Task: estimate the transition-state theory on optB88-vdW//r2SCAN+rVV10 result for the reaction Hf(NMe2)4 → Hf(NMe2)3* + NMe2* (Hf(NMe2)4 = tetrakis(dimethylamido)hafnium) at a full inhibitor layer of bis(dimethylamino)dimethylsilane (bound by SiMe2(NMe2)2 → SiC4H12N* + C2H6N*; 1.3 per nm²) on W(110) (clean surface) (1.48 nm² cell, gas at 10 Pa) (remark: not checked against measurements; an unconfirmed saddle; the inhibitors move aside, over an unknown barrier; with estimated vibrations).
Answer: log10[k(250 °C)/s⁻¹] for the adsorbed precursor state reacting -13.7

Task: estimate the r2SCAN+rVV10 result for the reaction [C6H4N3]* + Ru(tmm)(CO)3 → [C6H4N3]Ru(tmm)(CO)2* + CO (Ru(tmm)(CO)3 = tricarbonyl(trimethylenemethane)ruthenium) at a full inhibitor layer of benzotriazole (bound by benzotriazole → C6H4N3* + ½ H2; 5.0 per nm²) on pristine (100) surface of TiN (1.78 nm² cell) (remark: not checked against measurements; from a constrained structure, not a true saddle; other bonds change too).
Answer: E_TS − E(separated reactants) 5.73 eV and reaction barrier from the adsorbed state 6.12 eV